Simulation summary

## Ge2 Ho1 Mn2 in #139
r2SCAN meta-GGA results
remark: 4f moments left out
log moment slope with log volume: 0.72
hydrostatic bulk modulus: 86.6 GPa

## MgPd3Pt2 in P21/m
r2SCAN meta-GGA results
field gradient Vzz (Mg): -0.92 ×10²¹ V/m²
field gradient's asymmetry (Mg): 0.64
quadrupole coupling size (Mg): 4.42 MHz
highest NQR line (Mg): 1.24 MHz

## Ag5In3 in C2/c
r2SCAN meta-GGA results
states at the Fermi level per eV per atom of its element (Ag 4d): 0.049
states at the Fermi level per eV per atom of its element (In 5s): 0.11
states at the Fermi level per eV per atom of its element (In 5p): 0.42

## La4 Pd1 S1 Se2 in #10
r²SCAN+rVV10 results
reflectance (450 nm): 23 %
reflectance (550 nm): 26 %
reflectance (633 nm): 26 %
reflectance (650 nm): 33 %